Calculated properties

| compound | symmetry | case | theory | remark | result |
|---|---|---|---|---|---|
| Cd₅HgSSe₅ | R3 | neutral Se monovacancy (V_{Se}) (site 3 of 3), 24-site supercell, all Δμ = 0 relative to the elemental phases | HSE | doubtful: it includes the strain energy of another functional's geometry | ΔEf 2.57 eV |
| Rb₄ZrTiSb₄ | I222 | - | r²SCAN | - | hole conductivity effective mass (directional harmonic mean) 0.354 mₑ; mixing enthalpy with respect to Ibam Rb₂TiSb₂ and Ibam Rb₂ZrSb₂ 3.024 meV/atom |
| LiCuAl2Se4 | I-42m | Ge substituting for Al, 1 in 8 | TASK | doubtful | total spin moment per cell 0.111 μ_B; highest spin moment of any atom 0.017 μ_B |
| Hf₃Cu₄Si₄ | C2/m | As-for-Si substitution (As_{Si}) (3-fold site), substitution level 1/12 | r²SCAN | - | substitution energy E_sub 0.41 eV |
| MgAg8In2 | C2/m | - | PET-OMat-S (machine-learned potential) | - | bulk modulus B0 73 GPa |
| Fe₅As | Cmmm | - | r²SCAN | doubtful: it relaxed to a cell whose proportions differ from the given one's by over 8% | D(E) averaged from about 0.2 eV below to about 0.2 eV above EF 0.657 states/eV per atom; spin polarisation near the Fermi level -45.71 %; highest spin moment of any atom 2.868 μ_B |
| Rh₂Pt₄In₇Sn | Pm | - | PET-OMat-S (machine-learned potential) | - | shear modulus (VRH average) 26.55 GPa; Hill Young's modulus EH 73.07 GPa; frequency of the highest optical mode at Γ in the computed cell 185.7 cm⁻¹; mixing enthalpy with respect to R3̄m RhPt₂Sn₄ and R3̄m RhPt₂In₄ 4.004 meV/atom; νH 0.376; vL (polycrystal) 3.569 km s⁻¹ |
| Hg5Zn3Te8 | P1 | neutral Zn-on-Te antisite (site 4 of 8), 32-atom cell, from the pure elements | GAM | doubtful: it includes the strain energy of another functional's geometry | ΔEf 1.96 eV |